TASK predicts that FrCrTe2 [R-3m] has a magnetic moment of 0.75 μB/atom. optB88-vdW+SOC predicts that Ir5CoAl4 [P4/mmm, No. 123] has a magnetic moment of 0.27 μB/atom. MGGAC gives ordered PuAs0.75P0.25 [Pm-3m, No. 221] a magnetic moment of 2.45 μB/atom. rev-vdW-DF2 gives VMo2TaSe8 [P3m1, No. 156] (-1.5% [11-20] uniaxial strain) a magnetic moment of 0.07 μB/atom. mBEEF predicts that MnAgCuAl [F-43m, No. 216] ((001) plane strained biaxially by +2%, remaining dimensions unchanged) has a magnetic moment of 1.01 μB/atom. MS-B86bl predicts that Co3Ni2Cu2 [R3m, No. 160] (at p = 9 GPa) has a magnetic moment of 0.92 μB/atom. PBEsol predicts that MnRe2O8 [P-3m1, No. 164] (ε_biax = +1.5% in the (0001) plane) (remark: not the ground state) has a magnetic moment of 0.45 μB/atom. r2SCAN gives Sr3MnN3 [P63/m, No. 176] (ferromagnetic) (remark: doubtful) a magnetic moment of 0.19 μB/atom. r2SCAN gives MnAl2SnO6 [R3] a magnetic moment of 0.50 μB/atom. WC gives La2FeTe [R-3m, No. 166] (fixed La2GaTe cell) a magnetic moment of 0.34 μB/atom. MS0 gives Ni5Au [P4/mmm, No. 123] a magnetic moment of 0.60 μB/atom. r2SCAN predicts that Co8PtIr [P3m1, No. 156] has a magnetic moment of 1.50 μB/atom. PBEsol+SOC predicts that Co2Al3 [I4/mmm, No. 139] has a magnetic moment of 0.21 μB/atom. PBEsol predicts that ScNi4Co [F-43m, No. 216] has a magnetic moment of 0.50 μB/atom. r2SCAN+D3(BJ) gives V2Ti2S5Se3 [Pm, No. 6] a magnetic moment of 0.19 μB/atom. HSE06 predicts that MnMo5 [Cmmm, No. 65] (remark: not the ground state) has a magnetic moment of 0.50 μB/atom. HSE06 gives MgFeCl6 [R-3, No. 148] ((0001)-layered antiferromagnetic order) a magnetic moment of 0.00 μB/atom. PBEsol gives CmS2 [P21/m] a magnetic moment of 0.00 μB/atom. r2SCAN predicts that Mn3GeSn2 [P6/mmm, No. 191] ((0001)-layered antiferromagnetic order) has a magnetic moment of 0.00 μB/atom. r2SCAN predicts that RhMnNi2Se8 [C2/m] (at 2 GPa) (remark: not the ground state) has a magnetic moment of 0.24 μB/atom. r2SCAN predicts that NbCoNiAl [F-43m] (remark: doubtful) has a magnetic moment of 0.37 μB/atom. PBEsol+SOC gives Fr2Ni2Br3Cl3 [R-3m, No. 166] a magnetic moment of 0.11 μB/atom. PBEsol gives Bi2RuAlO6 [R-3, No. 148] ((0001) plane strained biaxially by +1.5%, remaining dimensions unchanged) a magnetic moment of 0.10 μB/atom. MS-B86bl predicts that Ta2CrFeRu2 [C2/m, No. 12] (uniaxial strain ∥ [100]: +4.5%, transverse dimensions constant) (remark: doubtful) has a magnetic moment of 0.14 μB/atom.